Q: What does r2SCAN + spin-orbit coupling give for negative charge carriers (e⁻) in BaSrO₂ [R3̄m, No. 166]?
A: The maximum S²σ/τ at 300 K is 11 ×10¹⁰ W/(m K² s), the maximum S²σ/τ at 600 K is 30 ×10¹⁰ W/(m K² s) and the maximum S²σ/τ at 900 K is 55 ×10¹⁰ W/(m K² s).

Q: What does r2SCAN + spin-orbit coupling give for electrons in Cs2HfI6 [Fm-3m]?
A: The maximum S²σ/τ at 300 K is 19 ×10¹⁰ W/(m K² s), the maximum S²σ/τ at 600 K is 24 ×10¹⁰ W/(m K² s) and the maximum S²σ/τ at 900 K is 23 ×10¹⁰ W/(m K² s).

Q: What does HSE06 + spin-orbit coupling give for positive charge carriers (holes) in Sr₂IrTaO₆ [C2/m, No. 12]?
A: The maximum S²σ/τ at 300 K is 20 ×10¹⁰ W/(m K² s), the maximum S²σ/τ at 600 K is 33 ×10¹⁰ W/(m K² s) and the maximum S²σ/τ at 900 K is 39 ×10¹⁰ W/(m K² s).

Task: estimate the r2SCAN + spin-orbit coupling result for positive charge carriers (holes) in antiperovskite Sc₃AlC (remark: The undoped crystal's own electrons and holes change the coefficient by 10 μV/K or more up to 10²⁰ per cm³ at 300 K, up to 10²¹ at 600 K and up to 10²¹ at 900 K, and the second set's often at heavier doping and lower temperature too. Those values, of which some even have their sign reversed, hang on the overlap, and on giving electrons and holes the same relaxation time. r2SCAN can close a real gap. HSE06 gives these bands no gap).
Answer: maximum S²σ/τ at 300 K 5.6 ×10¹⁰ W/(m K² s), maximum S²σ/τ at 600 K 16 ×10¹⁰ W/(m K² s) and maximum S²σ/τ at 900 K 19 ×10¹⁰ W/(m K² s)

Task: estimate the r2SCAN + spin-orbit coupling result for positive charge carriers (holes) in NiGeS₃ [C2/m, No. 12] (remark: The undoped crystal's own electrons and holes change the coefficient by 10 μV/K or more up to 10¹⁹ per cm³ at 900 K, and the second set's often at heavier doping and lower temperature too. Those values, of which some even have their sign reversed, hang on the gap, and on giving electrons and holes the same relaxation time. r2SCAN usually makes a gap too narrow).
Answer: maximum S²σ/τ at 300 K 12 ×10¹⁰ W/(m K² s), maximum S²σ/τ at 600 K 18 ×10¹⁰ W/(m K² s) and maximum S²σ/τ at 900 K 19 ×10¹⁰ W/(m K² s)

Task: estimate the r2SCAN + spin-orbit coupling result for negative charge carriers (e⁻) in Mo₂Se₃S [P3m1, No. 156] (remark: The undoped crystal's own electrons and holes change the coefficient by 10 μV/K or more up to 10¹⁹ per cm³ at 900 K, and the second set's often at heavier doping and lower temperature too. Those values hang on the gap, and on giving electrons and holes the same relaxation time. r2SCAN usually makes a gap too narrow. HSE06 gives these bands a gap of 1.19 eV).
Answer: maximum S²σ/τ at 300 K 17 ×10¹⁰ W/(m K² s), maximum S²σ/τ at 600 K 44 ×10¹⁰ W/(m K² s) and maximum S²σ/τ at 900 K 61 ×10¹⁰ W/(m K² s)

Task: estimate the r2SCAN + spin-orbit coupling result for negative charge carriers (e⁻) in AgVTeO₆ [P3̄1c, No. 163] (remark: The undoped crystal's own electrons and holes change the coefficient by 10 μV/K or more up to 10¹⁹ per cm³ at 300 K, up to 10²⁰ at 600 K and up to 10²⁰ at 900 K, and the second set's often at heavier doping and lower temperature too. Those values hang on the gap, and on giving electrons and holes the same relaxation time. r2SCAN usually makes a gap too narrow. HSE06 gives these bands a gap of 1.08 eV).
Answer: maximum S²σ/τ at 300 K 7.3 ×10¹⁰ W/(m K² s), maximum S²σ/τ at 600 K 14 ×10¹⁰ W/(m K² s) and maximum S²σ/τ at 900 K 15 ×10¹⁰ W/(m K² s)

Task: estimate the r2SCAN + spin-orbit coupling result for holes in Ca2Ga2GeO7 [P21] (remark: The holes are so heavy that they may hop rather than move in bands, which the calculation assumes).
Answer: maximum S²σ/τ at 300 K 5.9 ×10¹⁰ W/(m K² s), maximum S²σ/τ at 600 K 9.4 ×10¹⁰ W/(m K² s) and maximum S²σ/τ at 900 K 9.9 ×10¹⁰ W/(m K² s)

Q: What does HSE06 + spin-orbit coupling give for positive charge carriers (holes) in La₃Ga₃Al₂SnO₁₄ [P321, No. 150]?
A: The maximum S²σ/τ at 300 K is 12 ×10¹⁰ W/(m K² s), the maximum S²σ/τ at 600 K is 14 ×10¹⁰ W/(m K² s) and the maximum S²σ/τ at 900 K is 14 ×10¹⁰ W/(m K² s).

Task: estimate the HSE06 + spin-orbit coupling result for electrons in InAs3O9 [Cc].
Answer: maximum S²σ/τ at 300 K 2.8 ×10¹⁰ W/(m K² s), maximum S²σ/τ at 600 K 7.8 ×10¹⁰ W/(m K² s) and maximum S²σ/τ at 900 K 14 ×10¹⁰ W/(m K² s)

Task: estimate the HSE06 + spin-orbit coupling result for holes in Sr2CaP4 [Fdd2].
Answer: maximum S²σ/τ at 300 K 16 ×10¹⁰ W/(m K² s), maximum S²σ/τ at 600 K 26 ×10¹⁰ W/(m K² s) and maximum S²σ/τ at 900 K 32 ×10¹⁰ W/(m K² s)

Q: What does r2SCAN + spin-orbit coupling give for negative charge carriers (e⁻) in Li₄Ba₃Sn₈ [C2/m, No. 12] (remark: The undoped crystal's own electrons and holes change the coefficient by 10 μV/K or more up to 10²⁰ per cm³ at 300 K, up to 10²¹ at 600 K and up to 10²¹ at 900 K, and the second set's often at heavier doping and lower temperature too. Those values hang on the overlap, and on giving electrons and holes the same relaxation time. r2SCAN can close a real gap. HSE06 gives these bands no gap)?
A: The maximum S²σ/τ at 300 K is 7.2 ×10¹⁰ W/(m K² s), the maximum S²σ/τ at 600 K is 12 ×10¹⁰ W/(m K² s) and the maximum S²σ/τ at 900 K is 14 ×10¹⁰ W/(m K² s).

Task: estimate the r2SCAN + spin-orbit coupling result for positive charge carriers (holes) in CaAl2Si2-type BaCd₂As₂ [P3̄m1, No. 164] (remark: The undoped crystal's own electrons and holes change the coefficient by 10 μV/K or more up to 10¹⁹ per cm³ at 900 K, and the second set's often at heavier doping and lower temperature too. Those values hang on the gap, and on giving electrons and holes the same relaxation time. r2SCAN usually makes a gap too narrow. HSE06 gives these bands a gap of 0.88 eV).
Answer: maximum S²σ/τ at 300 K 7.1 ×10¹⁰ W/(m K² s), maximum S²σ/τ at 600 K 25 ×10¹⁰ W/(m K² s) and maximum S²σ/τ at 900 K 49 ×10¹⁰ W/(m K² s)

Task: estimate the r2SCAN + spin-orbit coupling result for negative charge carriers (e⁻) in Ca₃ZnO₄ [Pmn2₁, No. 31].
Answer: maximum S²σ/τ at 300 K 2.7 ×10¹⁰ W/(m K² s), maximum S²σ/τ at 600 K 7.6 ×10¹⁰ W/(m K² s) and maximum S²σ/τ at 900 K 14 ×10¹⁰ W/(m K² s)

Q: What does HSE06 + spin-orbit coupling give for positive charge carriers (holes) in SrCa₈Sb₆ [R3̄, No. 148]?
A: The maximum S²σ/τ at 300 K is 4.0 ×10¹⁰ W/(m K² s), the maximum S²σ/τ at 600 K is 9.7 ×10¹⁰ W/(m K² s) and the maximum S²σ/τ at 900 K is 16 ×10¹⁰ W/(m K² s).

Task: estimate the HSE06 + spin-orbit coupling result for positive charge carriers (holes) in Na₂Zn₂O₃ [P2₁/c, No. 14].
Answer: peak thermoelectric power factor per relaxation time at 300 K for a thermopower magnitude of 100 μV/K or more 7.9 ×10¹⁰ W/(m K² s)

Task: estimate the r2SCAN + spin-orbit coupling result for negative charge carriers (e⁻) in rock-salt LaAs [Fm3̄m, No. 225] (remark: The undoped crystal's own electrons and holes change the coefficient by 10 μV/K or more up to 10¹⁹ per cm³ at 300 K, up to 10²⁰ at 600 K and up to 10²⁰ at 900 K, and the second set's often at heavier doping and lower temperature too. Those values hang on the overlap, and on giving electrons and holes the same relaxation time. r2SCAN can close a real gap. HSE06 gives these bands no gap).
Answer: maximum S²σ/τ at 300 K 6.8 ×10¹⁰ W/(m K² s), maximum S²σ/τ at 600 K 20 ×10¹⁰ W/(m K² s) and maximum S²σ/τ at 900 K 36 ×10¹⁰ W/(m K² s)

Task: estimate the HSE06 + spin-orbit coupling result for electrons in AgMg2InSe4 [Cm].
Answer: maximum S²σ/τ at 300 K 1.6 ×10¹⁰ W/(m K² s), maximum S²σ/τ at 600 K 4.4 ×10¹⁰ W/(m K² s) and maximum S²σ/τ at 900 K 8.0 ×10¹⁰ W/(m K² s)

Q: What does HSE06 + spin-orbit coupling give for negative charge carriers (e⁻) in AgMg₂GaTe₄ [I4̄2m, No. 121]?
A: The peak thermoelectric power factor per relaxation time at 300 K for a thermopower magnitude of 100 μV/K or more is 5.4 ×10¹⁰ W/(m K² s).

Task: estimate the HSE06 + spin-orbit coupling result for positive charge carriers (holes) in BaGa₂(P₂O₇)₂ [P1̄, No. 2].
Answer: maximum S²σ/τ at 300 K 8.7 ×10¹⁰ W/(m K² s), maximum S²σ/τ at 600 K 10 ×10¹⁰ W/(m K² s) and maximum S²σ/τ at 900 K 10 ×10¹⁰ W/(m K² s)

Q: What does r2SCAN + spin-orbit coupling give for positive charge carriers (holes) in Sr₂RhTaO₆ [I4/m, No. 87] (remark: The undoped crystal's own electrons and holes change the coefficient by 10 μV/K or more up to 10¹⁸ per cm³ at 900 K, and the second set's often at heavier doping and lower temperature too. Those values hang on the gap, and on giving electrons and holes the same relaxation time. r2SCAN usually makes a gap too narrow. HSE06 gives these bands a gap of 2.99 eV)?
A: The maximum S²σ/τ at 300 K is 22 ×10¹⁰ W/(m K² s), the maximum S²σ/τ at 600 K is 45 ×10¹⁰ W/(m K² s) and the maximum S²σ/τ at 900 K is 59 ×10¹⁰ W/(m K² s).

Q: What does HSE06 + spin-orbit coupling give for electrons in As2Se3 [R-3m]?
A: The maximum S²σ/τ at 300 K is 19 ×10¹⁰ W/(m K² s), the maximum S²σ/τ at 600 K is 57 ×10¹⁰ W/(m K² s) and the maximum S²σ/τ at 900 K is 98 ×10¹⁰ W/(m K² s).

Task: estimate the r2SCAN + spin-orbit coupling result for holes in Ag9GaS6 [P1] (remark: The undoped crystal's own electrons and holes change the coefficient by 10 μV/K or more up to 10¹⁹ per cm³ at 600 K and up to 10²⁰ at 900 K, and the second set's often at heavier doping and lower temperature too. Those values, of which some even have their sign reversed, hang on the gap, and on giving electrons and holes the same relaxation time. r2SCAN usually makes a gap too narrow. HSE06 gives these bands a gap of 0.89 eV).
Answer: peak thermoelectric power factor per relaxation time at 300 K for a thermopower magnitude of 100 μV/K or more 7.8 ×10¹⁰ W/(m K² s)

Task: estimate the HSE06 + spin-orbit coupling result for positive charge carriers (holes) in CdSnF₆ [R3̄, No. 148].
Answer: maximum S²σ/τ at 300 K 34 ×10¹⁰ W/(m K² s), maximum S²σ/τ at 600 K 43 ×10¹⁰ W/(m K² s) and maximum S²σ/τ at 900 K 41 ×10¹⁰ W/(m K² s)